First-principles data

Within r2SCAN ΔSCF, a Zn atom (neighbours O at 1.89, 1.94, 2.11 and 2.13 Å; nearest metal Ga at 2.73 Å; 3.78 Å from the defect) at an O vacancy (charge +2; the missing O was bonded to 2 Ga and 1 Zn; nearest metals Ga at 1.9 Å, Zn at 1.9 Å, Ga at 2.0 Å, Zn at 3.2 Å and Zn at 3.3 Å) in melt-quenched amorphous InGaZnO₄ (quench rate 3 K/ps) (remark: not checked against measurements; a learned potential made the glass; without the cell's charged background, about 0.2 eV higher per unit of positive charge) is found to have a Zn 2p BE shift vs. mean Zn BE of the defect-free film of 0.72 eV.